[PBEsol+DMFT] α-PbO2-type TiO2, (001) in-plane biaxial strain of -0.5%: largest paramagnetic-state d-shell local moment at long times = 0.000 Bohr magnetons, maximum equal-time d-shell moment = 1.155 Bohr magnetons